Task: estimate the PBE result for RuTiCa2O6 (space group P4/mmm, #123).
Answer: density of electronic states g(E) within roughly 0.4 eV on either side of the Fermi level 0.354 states/eV per atom, spin polarization near the Fermi level -2.33 % and largest on-site spin moment 0.124 μB

Task: estimate the r2SCAN result for Ni-site Au (site 2 of 3) in Al2Cu3Ni3 (space group P-4m2, #115) (substituted fraction x = 1/12).
Answer: density of electronic states g(E) within roughly 0.4 eV on either side of the Fermi level 0.363 states/eV per atom

Q: What does optB88-vdW give for NbMoS4 (space group P-6m2)?
A: The density of electronic states g(E) within roughly 0.4 eV on either side of the Fermi level is 0.365 states/eV per atom.

Q: What does SCAN give for IrSr3LiO6 (space group R-3c, #167)?
A: The density of electronic states g(E) within roughly 0.4 eV on either side of the Fermi level is 0.577 states/eV per atom and the largest on-site spin moment is 0.000 μB.

Q: What does PBEsol give for Ta-site Hf (3-fold site) in NbTaN2 (space group P-6, #174) (substituted fraction x = 1/9)?
A: The density of electronic states g(E) within roughly 0.4 eV on either side of the Fermi level is 0.107 states/eV per atom.

Q: What does PBE give for zirconium mononitride (space group P63/mmc, #194)?
A: The density of electronic states g(E) within roughly 0.4 eV on either side of the Fermi level is 0.298 states/eV per atom.

Q: What does PBE give for a neutral vacant S site (5-fold site) in covellite copper monosulfide (space group P63/mmc, #194) (36-atom simulation cell)?
A: The density of electronic states g(E) within roughly 0.4 eV on either side of the Fermi level is 0.375 states/eV per atom.

Q: What does r2SCAN+rVV10 give for a neutral Se-on-Zr antisite in ZrSSe (space group P63mc, #186) (24-atom simulation cell)?
A: The density of electronic states g(E) within roughly 0.4 eV on either side of the Fermi level is 0.137 states/eV per atom.

Task: estimate the revTPSS result for tungsten digermanide (space group I4/mmm, #139).
Answer: density of electronic states g(E) within roughly 0.4 eV on either side of the Fermi level 0.275 states/eV per atom

Task: estimate the r2SCAN result for a neutral Th-on-Co antisite in CoThSi3 (space group I4mm, #107) (25-atom simulation cell).
Answer: density of electronic states g(E) within roughly 0.4 eV on either side of the Fermi level 0.509 states/eV per atom

Q: What does r2SCAN+rVV10 give for Se-site Bi (next to 3 Sn) in SnTiSe4 (space group P-3m1, #164) (with 25% bismuth)?
A: The density of electronic states g(E) within roughly 0.4 eV on either side of the Fermi level is 0.417 states/eV per atom.

Q: What does LDA give for Cu2SrSb2 (space group P4/nmm, #129)?
A: The density of electronic states g(E) within roughly 0.4 eV on either side of the Fermi level is 0.298 states/eV per atom.

Task: estimate the PBEsol result for Si-site Bi in Ni2HfSi2 (space group I4/mmm, #139) (substituted fraction x = 1/10).
Answer: density of electronic states g(E) within roughly 0.4 eV on either side of the Fermi level 0.489 states/eV per atom

Q: What does PBE give for a substitutional Ga dopant in hexagonal close-packed lithium metal (substituted fraction x = 1/36)?
A: The density of electronic states g(E) within roughly 0.4 eV on either side of the Fermi level is 0.444 states/eV per atom.

Q: What does PBEsol give for a neutral vacant Sc site in Ir7Sc4Si6 (space group Im-3m, #229) (34-atom simulation cell)?
A: The density of electronic states g(E) within roughly 0.4 eV on either side of the Fermi level is 0.495 states/eV per atom.

Task: estimate the PBEsol result for a neutral vacant Si site (site 2 of 2) in MoSi2C3 (space group P3m1, #156) (24-atom simulation cell).
Answer: density of electronic states g(E) within roughly 0.4 eV on either side of the Fermi level 0.312 states/eV per atom

Q: What does PBEsol give for a neutral vacant Hf site (site 1 of 2) in ZrHf3C4 (space group Pmmm, #47) (32-atom simulation cell)?
A: The density of electronic states g(E) within roughly 0.4 eV on either side of the Fermi level is 0.259 states/eV per atom.

Task: estimate the MS2 result for TaNbCN (space group P3m1).
Answer: density of electronic states g(E) within roughly 0.4 eV on either side of the Fermi level 0.494 states/eV per atom

Task: estimate the LDA result for Ni2SbTe2 (space group P63/mmc).
Answer: density of electronic states g(E) within roughly 0.4 eV on either side of the Fermi level 0.547 states/eV per atom

Task: estimate the r2SCAN result for N-site O (next to 1 C, 3 Hf, 1 N and 3 Zr) in Zr3HfCN3 (space group P3m1, #156) (with 8.33% oxygen).
Answer: density of electronic states g(E) within roughly 0.4 eV on either side of the Fermi level 0.231 states/eV per atom

Task: estimate the PBE+D3(BJ) result for Mo-site In in MoTaS4 (space group P-6m2, #187) (substituted fraction x = 1/4).
Answer: density of electronic states g(E) within roughly 0.4 eV on either side of the Fermi level 0.582 states/eV per atom

Task: estimate the PBE result for copper.
Answer: density of electronic states g(E) within roughly 0.4 eV on either side of the Fermi level 0.334 states/eV per atom, ħω_p (directional average) 8.921 eV and product of resistivity and electron mean free path, averaged over directions 6.769 10⁻¹⁶ Ω m²
Experimentally, it has a plasma energy of 9.3 eV (bulk).

Task: estimate the optB88-vdW result for MgSe2 (space group P63/mmc, #194).
Answer: density of electronic states g(E) within roughly 0.4 eV on either side of the Fermi level 0.163 states/eV per atom

Q: What does PBEsol give for neutral C in an interstitial position in MoW2Si6 (space group Fmmm, #69) (27-atom simulation cell)?
A: The density of electronic states g(E) within roughly 0.4 eV on either side of the Fermi level is 0.178 states/eV per atom.

Q: What does LDA give for Sb-site Ge in SbVS4 (space group P-6m2, #187) (substituted fraction x = 1/4)?
A: The density of electronic states g(E) within roughly 0.4 eV on either side of the Fermi level is 0.593 states/eV per atom, the spin polarization near the Fermi level is -6.69 % and the largest on-site spin moment is 0.316 μB.

Q: What does LDA give for a neutral vacant Ge site (site 2 of 2) in Si4CGe3 (space group Amm2, #38) (32-atom simulation cell)?
A: The density of electronic states g(E) within roughly 0.4 eV on either side of the Fermi level is 0.189 states/eV per atom.

Task: estimate the WC result for a neutral native La interstitial in In9MgLa2 (space group P-3m1, #164) (36-atom simulation cell).
Answer: density of electronic states g(E) within roughly 0.4 eV on either side of the Fermi level 0.509 states/eV per atom

Q: What does PBE give for Ge-site As in Ti2GeSi3 (space group C2221, #20) (substituted fraction x = 1/4)?
A: The density of electronic states g(E) within roughly 0.4 eV on either side of the Fermi level is 0.325 states/eV per atom.

Task: estimate the PBEsol result for C15b SnCu4Mg.
Answer: density of electronic states g(E) within roughly 0.4 eV on either side of the Fermi level 0.163 states/eV per atom

Task: estimate the LDA result for a neutral vacant C site in TiHfC2 (space group R-3m, #166) (28-atom simulation cell).
Answer: density of electronic states g(E) within roughly 0.4 eV on either side of the Fermi level 0.212 states/eV per atom

Q: What does PBE give for a neutral vacant As site (site 2 of 2) in TiP-type zirconium monoarsenide (space group P63/mmc, #194) (32-atom simulation cell)?
A: The density of electronic states g(E) within roughly 0.4 eV on either side of the Fermi level is 0.426 states/eV per atom.

Q: What does PBE+D3(BJ) give for Te-site P in Sn2S3Te (space group P3m1, #156) (substituted fraction x = 1/4)?
A: The density of electronic states g(E) within roughly 0.4 eV on either side of the Fermi level is 0.207 states/eV per atom.